Calculated properties

Compound & Symmetry & Method & Result \\
\hline
Lu2Fe17 & R-3m & DFT (r2SCAN) & density of states within about 0.4 eV of the Fermi energy 0.575 states/eV per atom; degree of spin polarisation around E$_F$ -36.74 %; maximum local spin moment 2.707 Bohr magnetons \\
CaFeSb2O6 & R3 & OFR2 & optical reflectivity at a wavelength of 589 nm 19.12 %; real part of the complex refractive index at 589 nm 2.505; optical constant k at λ = 589 nm 0.321; real part of the complex refractive index at 193 nm 1.954; optical constant k at λ = 193 nm 1.137 \\